First-principles data

(11-20) rhombohedral Al2NP surface (#160), 5.2 Å film by HSE06 → electron affinity 4.02 eV
Al4N2PAs (P3m1), Se substituting for As, 1 in 4 by HSE06 (remark: doubtful: it includes the strain energy of another functional's geometry) → substitution energy -0.01 eV
monoclinic Ba2InSbSe5 (#4), Cl substituting for Se (next to 1 In and 2 Sb), 1 in 20 by r²SCAN (remark: doubtful: the cells may differ in a second way, such as a distortion that only some of them made, so their differences needn't come from the stated change) → lattice constant a 4.438 Å, lattice constant b 13.08 Å, lattice constant c 9.854 Å, mean distance from the doped site to its 3 nearest neighbours 3.100 Å, change in volume per atom 1.160 %
tetragonal Rh3Ni (#139) by r²SCAN → lattice constant a 3.738 Å, lattice constant c 7.484 Å
monoclinic La2Rh2In3 (#12), Ga substituting for In (next to 2 In, 6 La and 4 Rh), 16.7% Ga by optB88-vdW → density of states within about 0.4 eV of the Fermi level 0.672 states/eV per atom
orthorhombic Hf2FePdCu2Al2 (#25), Ni substituting for Pd, 1 in 4 by r²SCAN → lattice constant a 4.369 Å, lattice constant b 4.369 Å, lattice constant c 6.222 Å, mean distance from the doped site to its 8 nearest neighbours 2.650 Å, change in volume per atom -1.139 %
rhombohedral La2ZnVO6 (#148) by PBEsol+SOC → net moment 0.10 μB/atom
(100) orthorhombic thallium(III) fluoride surface (#62), 8.8 Å film by r²SCAN → ionization energy 8.57 eV
monoclinic TiWAl6 (#12), neutral Al vacancy (next to 8 Al, 3 Ti and 1 W), 24-atom cell, from the pure elements by r²SCAN → defect formation energy 2.35 eV
Be3ZnTe3S (R3m) by PBEsol → elastic Debye temperature 332.3 K
Nb3Ru (Fm-3m), neutral H interstitial, 32-atom cell, from the pure elements by PET-MAD-S 1.6 (machine-learned potential) → defect formation energy -0.03 eV
tetragonal Ti2Ir6B (#123), neutral B vacancy, 36-atom cell, from the pure elements by PBEsol → defect formation energy -1.19 eV
trigonal GeSb4STe6 (#164), Ti substituting for Sb (next to 6 Te), 1 in 16 by HSE06 → net spin moment of the cell 1 μB, largest spin moment on one atom 0.990 μB
orthorhombic scandium oxyfluoride (#70), Mg substituting for Sc, 1 in 8 by MACE-MPA-0 (machine-learned potential) → substitution energy 2.49 eV
monoclinic AgCu2Al5 (#8) by PBEsol → density of states within about 0.4 eV of the Fermi level 0.284 states/eV per atom
(100) tetragonal RbMgSb surface (#129), 21.8 Å film by WC → electron affinity 2.54 eV